r2SCAN run on a-InGaZnO (In:Ga:Zn = 1:2:1), O atom (bonded to 1 In and 2 Ga; to 2 In and 2 Ga without the defect; 2.70 Å from the defect) at interstitial H (charge -1; as a hydroxyl; nearest metals Ga at 2.3 Å, In at 2.5 Å, Ga at 2.6 Å, In at 2.8 Å and Ga at 2.9 Å) (remark: not checked against measurements; a learned potential made the glass; it may ionize in a larger cell; metals trap two of the electrons, and in HSE06 such forms are almost never as stable as charge +1; includes a lasting rearrangement of the glass; without the cell's charged background, about 0.2 eV higher per unit of positive charge; with the core hole its sign may differ) finished: initial-state O 1s binding energy relative to the average for oxygen in the defect-free film = 0.07 eV, O 1s binding energy shift without final-state effects, relative to the same atom in the absence of the defect = -0.60 eV
PBEsol ΔSCF on r2SCAN geometries run on a-Al2O3 between two TiN(001) contacts, Al atom (bonded to 4 O at 1.73 to 1.80 Å; 2.7 Å into the amorphous Al2O3 from the electrode's outer plane) in a stack (remark: atoms' shifts narrowly missed their lab check; one small model of the interface; the stack has a lower, rebuilt form; the shift's zero is unsure by a few tenths of an eV; the frozen core made Al's shifts 12% off in test molecules) finished: ΔBE(Al 2p) vs. the mean in amorphous Al2O3 at 3–5.5 Å from the metal = -0.73 eV, initial-state shift of the aluminum 2p binding energy from its average in the amorphous Al2O3 at distances of 3 to 5.5 Å from the metal = -0.71 eV, final-state contribution to the Al 2p core-level shift relative to the mean line in amorphous Al2O3 3 to 5.5 Å from the metal = -0.02 eV
PBEsol run on gallium-doped wurtzite Al0.67Sc0.33N (8.33% of cation sites), (0001) film, 0% biaxial strain, one Al28Sc16Ga4N48 SQS (remark: not checked against measurements) finished: piezoelectrically stiffened longitudinal sound velocity along the c axis = 8.20 km s⁻¹
LDA run on monolayer WS2 sandwiched between two MoS2 monolayers in AbA BcB AbA registry, stacking sequence read from the bottom up, capital letters denote anions, lattice-matched by strain (remark: not checked against measurements) finished: interlayer distance between the facing atomic planes of layers 1 and 2 from the bottom = 2.922 Å, interlayer distance between the facing atomic planes of layers 2 and 3 from the bottom = 2.922 Å